Calculations on the Sb_Bi defect (site 1 of 2) in orthorhombic Ba2Bi2O7 in Imma (1-in-8 replacement) with HSE06 yield an energy of substitution of -2.37 eV.
Calculations on the Hf_Zr defect in rhombohedral Mg3Zr2 in R-3m (1-in-14 replacement) with AM05 (remark: doubtful: it includes the strain energy of another functional's geometry) yield an energy of substitution of 0.01 eV.
Calculations on the Ir_Nb defect (site 1 of 3) in orthorhombic Nb5Si3 in Fmmm (1-in-20 replacement) with SevenNet-0 (machine-learned potential) yield an energy of substitution of -0.40 eV.
With HSE06, we obtain for the Cd_Au defect in orthorhombic Rb4Au2SbBi in Amm2 (1-in-8 replacement) (remark: doubtful: it includes the strain energy of another functional's geometry) an energy of substitution of 1.18 eV.
With PET-OMat-S (machine-learned potential), we obtain for the Al_As defect in trigonal BaSbAs in P3m1 (1-in-9 replacement) (remark: doubtful: the cells may differ in a second way, such as a distortion that only some of them made, so their differences needn't come from the stated change) an energy of substitution of 0.14 eV.
With optB86b-vdW, we obtain for W substituting for La in rhombohedral LaAlO3 in R-3c (1 in 8) (remark: doubtful: it includes the strain energy of another functional's geometry) an energy of substitution of 9.60 eV.
Calculations on the In_Ir defect in rhombohedral Ba4IrO6 in R-3c (1-in-4 replacement) with r2SCAN yield an energy of substitution of -2.18 eV.
Calculations on the As_Se defect in rock-salt CdSe (1-in-27 replacement) with PBEsol yield an energy of substitution of 1.59 eV.